Q: What does transition-state theory on optB88-vdW//r²SCAN+rVV10 (no better than guessing on published processes) give for the initial uptake of Si2Cl6 with no inhibitor on H-passivated Si(100)-2×1 surface (one H per dimer atom) relative to amorphous SiO2 with 4.1 OH groups per nm² (precursor pressure at the surface 10 Pa) (remark: r2SCAN+rVV10 missed its lab check on sticking probabilities; first steps on ideal surfaces, not a film's selectivity; one patch of a glass that a learned potential made; the limits are for a further step that takes 1 s or no time; the slab has a lower form; this approach missed its lab check on selectivity; uptake on SiO2 may be too low)?
A: The log10 relative uptake rate (H-terminated Si vs. SiO2, 250 °C, lower limit) is -10.8, the log10 relative uptake rate (H-terminated Si vs. SiO2, 400 °C, lower limit) is -8.2, the log10 relative uptake rate (H-terminated Si vs. SiO2, 550 °C, lower limit) is -6.5, the upper limit of log10 selectivity (ratio of uptake rates) for H-terminated Si over SiO2 at 250 °C is -7.5, the upper limit of log10 selectivity (ratio of uptake rates) for H-terminated Si over SiO2 at 400 °C is -5.6 and the upper limit of log10 selectivity (ratio of uptake rates) for H-terminated Si over SiO2 at 550 °C is -4.4.